| compound | symmetry | system | theory | mean density of states in a window of roughly ±0.2 eV centred on E_F [states/eV per atom] |
|---|---|---|---|---|
| hexagonal TaMoTe4 (tantalum molybdenum telluride) | #187 | +1.2% isotropic strain within the (0001) plane | DFT-PBE | 0.527 |